DFT results

## CsAs4O6I (space group P6/mmm), (0001) surface
band alignment in G0W0 (on r2SCAN's bands) results
E_vac − E_VBM (G0W0, lowest-energy surface): 7.40 eV
EA (G0W0): 2.84 eV

## trigonal Tl₂SrXeS₂(0001) surface (space group P3̄m1)
band alignment in G0W0 (on r2SCAN's bands) results
E_vac − E_VBM (G0W0, lowest-energy surface): 4.96 eV
EA (G0W0): 1.94 eV

## tetragonal ZnInGaS₄(100) surface (space group I4̄)
band alignment in G0W0 (on r2SCAN's bands) results
E_vac − E_VBM (G0W0, lowest-energy surface): 8.35 eV
EA (G0W0): 4.85 eV

## tetragonal Ag₂ZnSiO₄(100) surface (space group I4̄)
band alignment in G0W0 (on r2SCAN's bands) results
E_vac − E_VBM (G0W0, lowest-energy surface): 7.92 eV
EA (G0W0): 5.53 eV

## tetragonal TlICl(110) surface (space group I4/mmm)
band alignment in G0W0 (on r2SCAN's bands) results
E_vac − E_VBM (G0W0, lowest-energy surface): 7.29 eV
EA (G0W0): 3.98 eV

## lucabindiite (KAs₄O₆Cl), (0001) face
band alignment in G0W0 (on r2SCAN's bands) results
E_vac − E_VBM (G0W0, lowest-energy surface): 7.87 eV
EA (G0W0): 2.11 eV

## monoclinic MgTeO₄(010) surface (space group P2/c)
band alignment in G0W0 (on r2SCAN's bands) results
E_vac − E_VBM (G0W0, lowest-energy surface): 9.09 eV
EA (G0W0): 4.54 eV

## trigonal BaSnPoO₆(0001) surface (space group P312)
band alignment in G0W0 (on r2SCAN's bands) results
E_vac − E_VBM (G0W0, lowest-energy surface): 6.28 eV
EA (G0W0): 2.52 eV